First-principles data

Calculations on Ca₂Pd₃Ge (space group R-3m) with r2SCAN + SOC + Boltzmann transport (remark: the same calculation in r2SCAN missed its lab check) yield an a-axis phonon-limited resistivity at 373 K of 23.1 μΩ·cm, a ρph along the c axis at 373 K of 11.5 μΩ·cm and a ρph,avg at 373 K (average over directions) of 17.3 μΩ·cm.

With RPBE + Boltzmann transport, we obtain for MgAu₂Ga (space group P6₃/mmc) (remark: the same calculation in r2SCAN missed its lab check) an a-axis phonon-limited resistivity at 373 K of 11.0 μΩ·cm, a ρph along the c axis at 373 K of 37.6 μΩ·cm and a ρph,avg at 373 K (average over directions) of 14.3 μΩ·cm.

With PBEsol + Boltzmann transport, we obtain for CaPd5 (space group P6/mmm) (remark: the same calculation in r2SCAN missed its lab check) an a-axis phonon-limited resistivity at 373 K of 24.6 μΩ·cm, a ρph along the c axis at 373 K of 17.9 μΩ·cm and a ρph,avg at 373 K (average over directions) of 21.9 μΩ·cm.

Calculations on YAu2 (space group I4/mmm) with r2SCAN + SOC + Boltzmann transport (remark: the same calculation in r2SCAN missed its lab check) yield an a-axis phonon-limited resistivity at 373 K of 17.4 μΩ·cm, a ρph along the c axis at 373 K of 13.5 μΩ·cm and a ρph,avg at 373 K (average over directions) of 15.9 μΩ·cm.

Calculations on LuRh3B2 (space group P6/mmm) with RPBE + Boltzmann transport (remark: the same calculation in r2SCAN missed its lab check; the mean free path is too short for Boltzmann transport to be reliable) yield an a-axis phonon-limited resistivity at 373 K of 121 μΩ·cm, a ρph along the c axis at 373 K of 21.2 μΩ·cm and a ρph,avg at 373 K (average over directions) of 47.2 μΩ·cm.

Calculations on θ-CuGa₂ with PBEsol + Boltzmann transport (remark: the same calculation in r2SCAN missed its lab check) yield an a-axis phonon-limited resistivity at 373 K of 8.06 μΩ·cm, a ρph along the c axis at 373 K of 10.9 μΩ·cm and a ρph,avg at 373 K (average over directions) of 8.82 μΩ·cm.

With r2SCAN + SOC + Boltzmann transport, we obtain for LaOs₂Si₂ (space group I4/mmm) (remark: the same calculation in r2SCAN missed its lab check) an a-axis phonon-limited resistivity at 373 K of 39.0 μΩ·cm, a ρph along the c axis at 373 K of 17.3 μΩ·cm and a ρph,avg at 373 K (average over directions) of 27.5 μΩ·cm.

Calculations on Ta₃B₂ (space group P4/mbm) with RPBE + Boltzmann transport (remark: the same calculation in r2SCAN missed its lab check) yield an a-axis phonon-limited resistivity at 373 K of 15.9 μΩ·cm, a ρph along the c axis at 373 K of 9.39 μΩ·cm and a ρph,avg at 373 K (average over directions) of 12.9 μΩ·cm.

Calculations on D022 TaPd₃ with RPBE + Boltzmann transport (remark: the same calculation in r2SCAN missed its lab check) yield an a-axis phonon-limited resistivity at 373 K of 12.4 μΩ·cm, a ρph along the c axis at 373 K of 18.1 μΩ·cm and a ρph,avg at 373 K (average over directions) of 13.9 μΩ·cm.

Calculations on nickel monosilicide (NiSi) (space group Pmmn) (in the setting with a < b) with RPBE + Boltzmann transport (remark: the same calculation in r2SCAN missed its lab check) yield an a-axis phonon-limited resistivity at 373 K of 16.7 μΩ·cm, a phonon-limited electrical resistivity along b at 373 K of 16.0 μΩ·cm, a ρph along the c axis at 373 K of 10.1 μΩ·cm and a ρph,avg at 373 K (average over directions) of 13.5 μΩ·cm.

Calculations on FeB-type titanium monosilicide (space group Pnma) with r2SCAN + Boltzmann transport (remark: this method missed its lab check) yield an a-axis phonon-limited resistivity at 373 K of 28.2 μΩ·cm, a phonon-limited electrical resistivity along b at 373 K of 27.1 μΩ·cm, a ρph along the c axis at 373 K of 27.3 μΩ·cm and a ρph,avg at 373 K (average over directions) of 27.5 μΩ·cm.

Calculations on D022 vanadium trialuminide (space group I4/mmm) (TiAl3 prototype, Pearson symbol tI8) with PBEsol + Boltzmann transport (remark: the same calculation in r2SCAN missed its lab check) yield an a-axis phonon-limited resistivity at 373 K of 47.6 μΩ·cm, a ρph along the c axis at 373 K of 30.0 μΩ·cm and a ρph,avg at 373 K (average over directions) of 39.8 μΩ·cm.

With r2SCAN + Boltzmann transport, we obtain for L10 PdCd (remark: this method missed its lab check) an a-axis phonon-limited resistivity at 373 K of 5.50 μΩ·cm, a ρph along the c axis at 373 K of 2.82 μΩ·cm and a ρph,avg at 373 K (average over directions) of 4.18 μΩ·cm.

Calculations on niobium tin carbide MAX phase with r2SCAN + Boltzmann transport (remark: this method missed its lab check) yield an a-axis phonon-limited resistivity at 373 K of 18.6 μΩ·cm, a ρph along the c axis at 373 K of 40.1 μΩ·cm and a ρph,avg at 373 K (average over directions) of 22.7 μΩ·cm.

With PBEsol + Boltzmann transport, we obtain for SrAg₂Si₂ (space group I4/mmm) (remark: the same calculation in r2SCAN missed its lab check) an a-axis phonon-limited resistivity at 373 K of 14.1 μΩ·cm, a ρph along the c axis at 373 K of 9.30 μΩ·cm and a ρph,avg at 373 K (average over directions) of 12.0 μΩ·cm.

Calculations on Pd₅ZnP (space group P4/mmm) with r2SCAN + Boltzmann transport (remark: this method missed its lab check) yield an a-axis phonon-limited resistivity at 373 K of 16.7 μΩ·cm, a ρph along the c axis at 373 K of 13.7 μΩ·cm and a ρph,avg at 373 K (average over directions) of 15.6 μΩ·cm.

With RPBE + Boltzmann transport, we obtain for LuOs₂Si₂ (space group I4/mmm) (remark: the same calculation in r2SCAN missed its lab check) an a-axis phonon-limited resistivity at 373 K of 27.9 μΩ·cm, a ρph along the c axis at 373 K of 22.9 μΩ·cm and a ρph,avg at 373 K (average over directions) of 26.0 μΩ·cm.

With RPBE + Boltzmann transport, we obtain for Cu3Sn (space group P63/mmc) (remark: the same calculation in r2SCAN missed its lab check) an a-axis phonon-limited resistivity at 373 K of 11.4 μΩ·cm, a ρph along the c axis at 373 K of 9.76 μΩ·cm and a ρph,avg at 373 K (average over directions) of 10.8 μΩ·cm.

With r2SCAN + Boltzmann transport, we obtain for CaCu₂Si₂ (space group I4/mmm) (remark: this method missed its lab check) an a-axis phonon-limited resistivity at 373 K of 12.5 μΩ·cm, a ρph along the c axis at 373 K of 9.00 μΩ·cm and a ρph,avg at 373 K (average over directions) of 11.1 μΩ·cm.

With PBEsol + Boltzmann transport, we obtain for CaNi₂Ge₂ (space group I4/mmm) (remark: the same calculation in r2SCAN missed its lab check) an a-axis phonon-limited resistivity at 373 K of 23.8 μΩ·cm, a ρph along the c axis at 373 K of 19.6 μΩ·cm and a ρph,avg at 373 K (average over directions) of 22.2 μΩ·cm.

Calculations on niobium monosulfide (NbS) (space group P-6m2) with PBEsol + Boltzmann transport (remark: the same calculation in r2SCAN missed its lab check) yield an a-axis phonon-limited resistivity at 373 K of 26.0 μΩ·cm, a ρph along the c axis at 373 K of 14.7 μΩ·cm and a ρph,avg at 373 K (average over directions) of 20.7 μΩ·cm.

With PBEsol + Boltzmann transport, we obtain for NbRh (space group Pmma) (remark: the same calculation in r2SCAN missed its lab check; the lattice has imaginary phonons at 295 K in one or more functionals; the mean free path is too short for Boltzmann transport to be reliable) an a-axis phonon-limited resistivity at 373 K of 62.4 μΩ·cm, a phonon-limited electrical resistivity along b at 373 K of 39.6 μΩ·cm, a ρph along the c axis at 373 K of 32.0 μΩ·cm and a ρph,avg at 373 K (average over directions) of 41.4 μΩ·cm.

With RPBE + Boltzmann transport, we obtain for delta-Ni₂Al₃ (space group P-3m1) (remark: the same calculation in r2SCAN missed its lab check) an a-axis phonon-limited resistivity at 373 K of 6.79 μΩ·cm, a ρph along the c axis at 373 K of 9.61 μΩ·cm and a ρph,avg at 373 K (average over directions) of 7.53 μΩ·cm.

With r2SCAN + SOC + Boltzmann transport, we obtain for Ca2MgPt2 (space group Immm) (remark: the same calculation in r2SCAN missed its lab check) an a-axis phonon-limited resistivity at 373 K of 12.0 μΩ·cm, a phonon-limited electrical resistivity along b at 373 K of 16.0 μΩ·cm, a ρph along the c axis at 373 K of 18.0 μΩ·cm and a ρph,avg at 373 K (average over directions) of 14.9 μΩ·cm.